DFT results

Task: estimate the r²SCAN result for Zr2IrSi (space group P21/m).
Answer: interband imaginary permittivity ε″ at 3 eV 12 and interband imaginary permittivity ε″ at 5 eV 10

Q: What does r2SCAN+rVV10 give for LaSbOSe2 (space group P4/nmm)?
A: The interband imaginary permittivity ε″ at 3 eV is 4.1 and the interband imaginary permittivity ε″ at 5 eV is 4.9.

Task: estimate the r²SCAN result for Ag4Au3Zn (space group C2/m).
Answer: interband imaginary permittivity ε″ at 0.5 eV 61, interband imaginary permittivity ε″ at 0.75 eV 30, interband imaginary permittivity ε″ at 1 eV 25, interband imaginary permittivity ε″ at 1.25 eV 18, interband imaginary permittivity ε″ at 1.5 eV 10 and interband imaginary permittivity ε″ at 2 eV 4.6

Q: What does r²SCAN give for Sc4TiPd5 (space group P4/mmm)?
A: The interband imaginary permittivity ε″ at 0.5 eV is 63, the interband imaginary permittivity ε″ at 0.75 eV is 22, the interband imaginary permittivity ε″ at 1 eV is 21, the interband imaginary permittivity ε″ at 1.25 eV is 12, the interband imaginary permittivity ε″ at 1.5 eV is 8.8 and the interband imaginary permittivity ε″ at 2 eV is 5.4.

Task: estimate the r²SCAN result for SrRh3Ge2 (space group Imma).
Answer: interband imaginary permittivity ε″ at 3 eV 8.5 and interband imaginary permittivity ε″ at 5 eV 6.5

Q: What does r²SCAN give for HfTi2NiRh2Al3 (space group Amm2)?
A: The interband imaginary permittivity ε″ at 3 eV is 17 and the interband imaginary permittivity ε″ at 5 eV is 10.

Q: What does r²SCAN give for La2Sc4Si3O2 (space group I4/mmm)?
A: The interband imaginary permittivity ε″ at 0.5 eV is 26, the interband imaginary permittivity ε″ at 0.75 eV is 19, the interband imaginary permittivity ε″ at 1 eV is 15, the interband imaginary permittivity ε″ at 1.25 eV is 15, the interband imaginary permittivity ε″ at 1.5 eV is 14 and the interband imaginary permittivity ε″ at 2 eV is 13.

Task: estimate the r²SCAN result for Fe6IrSi (space group P4/mmm).
Answer: interband imaginary permittivity ε″ at 3 eV 14 and interband imaginary permittivity ε″ at 5 eV 7.6